Simulation summary

In-Zn-O in the amorphous phase (In:Zn at. ratio 2:1), In atom (neighbours O at 2.07, 2.10, 2.12, 2.20, 2.21 and 2.44 Å; nearest metal Zn at 3.08 Å), pristine, quenched model 3 by r2SCAN meta-GGA (remark: not checked against measurements; a learned potential made the glass) → initial-state In 1s binding-energy shift (relative to its element's mean in the defect-free film) -0.44 eV
clean (010) surface of β-Ga2O3, surface Ga atom (bonded to 5 O; 1.7 Å below the adsorbate-free surface's top heavy atom) beside reacted SiHMe3 (split into C3H9Si (on O) and H (on Ga)), 0.73 nm⁻² coverage by r²SCAN ΔSCF on r²SCAN+rVV10 geometries (remark: its lab check passed, but had no case like this; the surface is metastable, as it has a lower form; other products may be lower) → core-level Ga 2p3/2 binding-energy shift (relative to the substrate's own line) 0.05 eV, initial-state part of the Ga 2p3/2 shift (relative to the substrate's own line) 0.05 eV, final-state (screening) part of the Ga 2p3/2 shift (relative to the substrate's own line) 0.00 eV
monolayer-H-terminated diamond(111) (one H per top C), Hf atom (in Cl3Hf; bonded to 3 Cl, and to C of the surface) of the adsorbed product of the step C-H* + HfCl4 → C-HfCl3* + HCl, 1.14 nm⁻² coverage by PBEsol ΔSCF on r²SCAN+rVV10 geometries (remark: its lab check passed, but had no case like this; its calibration, in a metal, may not carry over; the product may have lower forms; less sure, as electrons probably drifted into a level that the hole pulls down; less sure for a transition metal in a compound) → core-level Hf 4f7/2 binding energy (from the vacuum level of the adsorbate-free surface, calibrated to one measured line) 21.21 eV
wurtzite-phase AlN(0001) layer between two platinum (111) contacts held at the same potential, 8 cation planes thick, fcc Pt strained to fit the film, abrupt single-domain model, with 1/3 N removed for each outermost cation at its top interface, polarized away from the top interface by r²SCAN+rVV10 (remark: not checked against measurements) → mean out-of-plane polar cation-anion offset in the bulk 0.59 Å
the product complex of the gas-phase protolysis Sc(MeCp)3 + CH3OH → Sc(CH3O)(MeCp)2 + MeCpH, singlet; MeCpH: 1-methylcyclopentadiene by ωB97X-D3(BJ) → entropy at 298 K and 1 bar relative to the separated reactants -133.9 J/(mol K), total Hirshfeld charge on the first reactant's atoms 0.22 e
the reaction RuCl2(CO)3* + AlH3* → RuCl(CO)3* + AlH3Cl* on Al/Ru-terminated RuAl(110) by optB88-vdW//rev-vdW-DF2 (remark: this method puts whole depositions too far uphill) → reaction energy (each species adsorbed separately) -0.35 eV
adsorbed Sb monomer at a type-B step (triangular microfacet) on Al(111) by r²SCAN+rVV10 → distance to the nearest Al atom (at the step's foot) 2.77 Å, magnitude of its Hirshfeld spin moment (at the step's foot) 0.00 μB
gas-phase reaction Ru(CO)4(NH3) → Ru(CO)4 + NH3 by a collision-limit estimate on PBE0-D3(BJ) (remark: not checked against measurements) → log10 of an upper bound on the high-pressure rate constant in s⁻¹ (200 °C) 8.1, log10 of an upper bound on the high-pressure rate constant in s⁻¹ (300 °C) 9.8
amorphous Ir65Ti35, melt-quenched by DFT (PBEsol) (remark: a learned potential made the glass) → density of states at the Fermi level 0.71 states/(eV atom)
theta-Al2O3, Si-on-Al substitution adjacent to a Si-on-Al substitution, charge -1, spin 1/2, on the Al site with 4 O at a mean 1.77 Å and the Al site with 6 O at a mean 1.93 Å, about Cs symmetry, nucleus: Al with 6 O at 1.84 to 1.98 Å, 3.23 Å from the atom with the most spin, mean of 2 alike by r²SCAN on HSE06 geometries (remark: this charge is never the stable one; the isotropic part lacks core polarization) → isotropic ²⁷Al hyperfine coupling a 43.9 MHz, axial ²⁷Al hyperfine coupling b (A∥ = a + 2b) 2.68 MHz
monoclinic HfO2 in P21/c, Ca on Hf's site next to interstitial Cu, charge 0, spin 1/2, about C1 symmetry, nucleus: O with 1 Cu at 1.90 Å, 2 Hf at 2.05 to 2.13 Å and 1 Ca at 2.32 Å, 1.9 Å from the atom with the most spin by PBEsol on HSE06 geometries → isotropic ¹⁷O hyperfine coupling a -27.9 MHz, axial ¹⁷O hyperfine coupling b (A∥ = a + 2b) -18.5 MHz, quadrupole coupling eQVzz/h of ¹⁷O -4.09 MHz, net spin on the atom (in its Voronoi cell) 0.113 electrons
NH2O⁻-induced Si–H bond rupture in Si(SiH3)(OH)2-H (a molecular model of silicon) in aqueous media, 3 extra explicit H2O, [etchant] = 1 M, associative pathway by ωB97M-V/SMD//B3LYP-D4 (remark: this method missed its lab check) → electronic energy of the reactant complex relative to the separated reactants -88.7 kJ/mol, electronic energy of the first transition state relative to the separated reactants (Si-O forms and H transfer) -48.7 kJ/mol, electronic energy of the first intermediate relative to the separated reactants (adduct) -85.4 kJ/mol, electronic energy of the second transition state relative to the separated reactants (Si-H breaks) -18.0 kJ/mol, electronic energy of the second intermediate relative to the separated reactants (with the bond broken and a new group on the center) -45.6 kJ/mol, electronic energy of the third transition state relative to the separated reactants (H transfer) -35.9 kJ/mol
Si-doped InSb (F-43m, 9.0×10²⁰ cm⁻³, 6.25% of In sites substituted), ordered doping with neutral centers, lattice parameters constrained to undoped r2SCAN+rVV10 values, excluding spin-orbit coupling by LAK on r²SCAN geometries (remark: not checked against measurements; the sampled k-points may miss some valleys) → Fermi level above the conduction band edge (undoped host with as many electrons in jellium) 0.996 eV
bare Rh(111), N atom (in C2H5N; bonded to 2 C, and to 2 Rh of the surface) of the adsorbed product of the step NMe2* → MeN=CH2* + H* (earlier: NMe2 is adsorbed alone), coverage 1.01 per nm² by r²SCAN ΔSCF on r²SCAN+rVV10 geometries (remark: not checked against measurements; the product may have lower forms) → core-level N 1s binding-energy shift (relative to N bonded to H and 2 C in gaseous HNMe2, after adding the adsorbate-free surface's work function) -1.50 eV, initial-state part of the N 1s shift (relative to N bonded to H and 2 C in gaseous HNMe2, after adding the adsorbate-free surface's work function) 2.92 eV, final-state (screening) part of the N 1s shift (relative to N bonded to H and 2 C in gaseous HNMe2, after adding the adsorbate-free surface's work function) -4.42 eV
trigonal Ni2Al3 in P-3m1, O atoms randomly occupying interstitial sites, 3.0 per 100 lattice sites, begun near sites of Ni, with those atoms pushed between the sites instead, atoms at rest, averaged over directions by PBEsol + Kubo-Greenwood (remark: not checked against measurements; not fully relaxed) → residual resistivity 67.5 μΩ cm, residual resistivity per defect concentration 22 μΩ cm per % of sites
amorphous In-Ga oxide (In:Ga = 2:1), In atom (bonded to 6 O; 2.15 Å from the defect) at an O vacancy (charge +2; the missing O was bonded to 4 In; nearest metals In at 2.1 Å, In at 2.2 Å, In at 2.4 Å, In at 2.7 Å and In at 3.2 Å) by HSE06 on r²SCAN geometries (remark: such values missed their lab check, which had only other elements; a learned potential made the glass) → quadrupole coupling C_Q of ¹¹⁵In -298 MHz
fluorine-on-oxygen substitutional defect in InGaZnO4 (amorphous, 3 K/ps cooling), O site with d(O–Zn) = 1.96 Å, d(O–Ga) = 2.02 Å and d(O–In) = 2.19, 2.26 Å in the defect-free cell, ε_F at CBM, μ = ½E(F2) and ½E(O2) by HSE06 hybrid DFT (remark: a learned potential made the glass; not checked against measurements; one site in one model) → formation energy (charge +1) -0.78 eV
hydroxylated ZnO(10-10) (wurtzite) with 3.0 terminal OH, 3.0 bridging OH and 3.0 H2O per square nanometre, reaction O-H* + ZrCp(NMe2)3 → O-Zr(C5H5)(NMe2)2* + HNMe2 (first ligand exchange), lateral cell area of 1.34 nm² by RPBE//r²SCAN+rVV10 (remark: not checked against measurements) → adsorption energy before reaction (negative if bound) 0.65 eV, reaction energy (from the separated reactants to the separated products) -0.28 eV, reaction energy (from the separated reactants to the adsorbed products, before desorption) 0.85 eV, desorption energy of the gaseous product -1.12 eV
amorphous In-Ga-Zn oxide (In:Ga:Zn = 2:1:1), Zn atom (bonded to 4 O; 3.13 Å from the defect) at interstitial H (charge -1; as a hydroxyl; nearest metals Zn at 2.6 Å, Ga at 2.7 Å, In at 2.7 Å, In at 2.7 Å and Zn at 3.1 Å) by LAK on r²SCAN geometries (remark: such values missed their lab check; a learned potential made the glass; it may ionize in a larger cell; metals trap two of the electrons, and in HSE06 such forms are almost never as stable as charge +1; the sign means little, as η is near 1) → quadrupole coupling C_Q of ⁶⁷Zn 32.8 MHz
the transition state of the gas-phase protolysis W(NH2)3Cl2 + NH3 → W(NH2)4Cl + HCl, doublet path by ωB97X-D3(BJ) → W-Cl distance (breaking bond) 3.76 Å, W-Cl Mayer bond order (breaking bond) 0.10, H-N distance (breaking bond) 1.39 Å, H-N Mayer bond order (breaking bond) 0.33, W-N distance (forming bond) 2.06 Å, W-N Mayer bond order (forming bond) 0.85
oxygen vacancy near the a-Al2O3/β-Ga2O3(-201) interface, 3-coordinated site (all Al) in amorphous Al2O3, 3.7 Å away from interface 1 by r2SCAN meta-GGA (remark: one site in one model; a lower structure may be missing; the same calculation in HSE06 missed its lab check) → effective correlation energy U (charge +1) -0.10 eV
step CH3OH* → CH3* + OH* on the (10-15) surface of ruthenium precovered with 1.8 (Cp) per nm², lateral cell area: 1.69 nm² by r²SCAN+rVV10//rev-vdW-DF2 (remark: not checked against measurements) → reaction energy (each species adsorbed separately) -1.85 eV
an α-In2Se3-type monolayer of In2SSe2 (Se-In-S-In-Se from the bottom), relaxed from a polar start, fourfold metal below and sixfold above by r2SCAN meta-GGA (remark: not checked against measurements) → lattice constant 4.011 Å, thickness between its outer atomic planes 6.55 Å, height of the middle anion above the metals' mean 0.399 Å, out-of-plane 2D polarization (positive upward) -13.10 pC/m, electrostatic potential step (vacuum above minus below) -1.479 V
the first transition state in the aqueous cleavage of the Zr-O bond of Zr(OH)F2-OZr(OH)3 (a cluster model of ZrO2) by HF, 3 further explicit waters, etchant at 1 mol/L, a path on which the metal first binds the new group; at this point: Zr-F forms and H transfer by ωB97M-V/SMD//B3LYP-D4 → Zr-O Wiberg bond order (bond to the leaving group) 0.89, intrinsic atomic orbital charge on the central Zr 1.83 e, intrinsic atomic orbital charge on the leaving O -0.82 e, Zr-F Wiberg bond order (forming bond) 0.04
β-Si3N4(0001) with 6.0 NH2 and 6.0 NH per nm², band of the Si-N stretch of NH2 bonded to Si (mixed with the motion of the slab's own bonds; rock of NH2 bonded to Si; 5 modes per cell) at the reacting site after the step N-H* + HfI4 → N-HfI3* + HI, 1.5 nm² cell by r²SCAN+rVV10 (remark: the product may have lower forms) → mean length of the stretching bonds 1.719 Å, Cartesian force constant between the bond's two atoms (along the bond) 21.0 eV/Å², share of the named motion in the band 59 %
antipolar orthorhombic (Pbca) ZrO2 with Nd on 6.25% of the cation sites and compensating vacancies on 1.56% of the O sites, clamped to the polar phase's (001) plane at 0% biaxial strain, in its own lowest orientation, one quasi-random Zr30Nd2O63 cell by r²SCAN+rVV10 → effective coordination number of Nd 6.5, mean bond length of Nd 2.351 Å, effective coordination number of Zr 6.7, mean bond length of Zr 2.151 Å, effective coordination number of O 3.4, mean bond length of O 2.155 Å
Mo(110), with half a layer of O in threefold hollows (2×1), C atom (bonded to 2 H and 2 C; one of 2 alike) of intact adsorbed tricarbonyl(1,3-cyclohexadiene)ruthenium, coverage 0.89 per nm² by r²SCAN+rVV10 (remark: a bond of the surface opens) → shortest bond length C-H 1.09 Å, longest bond length C-H 1.10 Å, shortest bond length C-C 1.50 Å, longest bond length C-C 1.54 Å, height above the adsorbate-free surface's top heavy atom 4.7 Å
(100)-oriented Si0.5Ge0.5 in the 2×1 dimer reconstruction with one chemisorbed H at every dimer atom, surface Ge atom (bonded to 2 H and 2 Ge; 0.1 Å above the adsorbate-free surface's top heavy atom) beside reacted tBuOH (split into C4H9O (on Si) and H (on Ge)), 0.82 nm⁻² coverage by PBEsol ΔSCF on r²SCAN+rVV10 geometries (remark: one random arrangement of the alloy; a 3p hole stands in for the 3d one; other products may be lower) → core-level Ge 3d5/2 binding energy (from the vacuum level of the adsorbate-free surface, calibrated to one measured line) 34.02 eV, core-level Ge 3d5/2 binding-energy shift (relative to the substrate's own line) 0.33 eV
a single Pb adatom on Si(111), with one F on each top Si atom by r²SCAN+rVV10 (remark: an idealized termination) → distance to the nearest F atom (at the easiest hop's saddle) 2.50 Å, height above the clean surface's outermost atom (at the easiest hop's saddle) 1.00 Å, magnitude of its Hirshfeld spin moment (at the easiest hop's saddle) 0.00 μB
H impurity at the fcc Ir Σ9 (221)[1-10] symmetric tilt GB, interstitial segregant, 1.13 atoms/nm² of boundary by r2SCAN meta-GGA → shortest H-Ir distance 1.72 Å, Bader charge of the H solute -0.05 e, expansion normal to the boundary, relative to the clean one 0.02 Å
a free-standing (100) film of 6 cation layers cut from antipolar orthorhombic (Pbca) ZrO2, indexed on a 10.1 × 5.3 × 5.1 Å cell, with 1 HCl taken up on each face per 27 Å² cell by one-shot HSE06 on r²SCAN+rVV10 orbitals and geometries (remark: not checked against measurements; the bare film is only metastable) → energy change from the bare film (per HCl taken up, negative if favorable) -1.843 eV
cubic Ni in Fm-3m, (335)-oriented surface, non-reconstructed, misoriented from the (111) plane by RPBE on rescaled PBEsol geometries (remark: not checked against measurements) → surface energy 1.91 J/m2; vs experiment: Ni (Fm-3m): mean surface energy 2.28 J/m² (solid-vapor surface)